Simulation summary

According to PBEsol ΔSCF on r2SCAN+rVV10 geometries, an S atom (in SH, which has no bond to the surface; bonded to H; accepting 5 H bonds from N) of reacted H2S (split into SH (with no bond to the surface) and H (on N)) on NH<sub>2</sub>/H-terminated AlN(10-10) (one NH<sub>2</sub> on each top-layer Al, one H on each top-layer N) (adsorbed at a surface density of 1.08 × 10¹⁴ per cm²) (remark: not checked against measurements; other products may be lower) has a core-level S 2p3/2 binding-energy shift (relative to S bonded to 2 H in gaseous H2S) of -5.29 eV. At the LC-ωPBE-D3(BJ)/SMD//B3LYP-D4 level, HF + Ti(OH)<sub>3</sub>(OHf(OH)<sub>3</sub>) → HfF(OH)<sub>3</sub> + Ti(OH)<sub>4</sub> (in water) (in pure water, 1 M undissociated molecules, continuum solvation only) (remark: checked against only a few measurements; the continuum hydrates HF too weakly) shows a Gibbs energy of reaction at 25 °C of -43.0 kJ/mol. According to r²SCAN, orthorhombic Pca2₁ HfO<sub>2</sub> ((111)-oriented film, -1% biaxial strain) (remark: not checked against measurements) has a lattice constant a of 5.222 Å, a lattice constant b of 5.011 Å and a lattice constant c of 5.043 Å. According to LAK on r2SCAN geometries, an O atom (neighbours Ga at 1.87 Å (which has 3 O), Zn at 2.06 Å (4 O), In at 2.17 Å (5 O), Zn at 2.24 Å (4 O); 3.23 Å from the defect) at an O vacancy (charge +1; the missing O was bonded to 2 Ga and 1 Zn; nearest metals Ga at 1.6 Å, Zn at 2.2 Å, Ga at 2.7 Å, Zn at 2.9 Å and Ga at 3.4 Å) in amorphous mixed oxide of indium, gallium and zinc in the atomic proportions 2:1:2 (remark: not checked against measurements; a learned potential made the glass; this form is never the stable one in HSE06) has an isotropic ¹⁷O hyperfine coupling of -29.8 MHz, a principal ¹⁷O hyperfine value (smallest in size) of -20.1 MHz, a principal ¹⁷O hyperfine value (middle in size) of -20.2 MHz and a principal ¹⁷O hyperfine value (largest in size) of -49.2 MHz.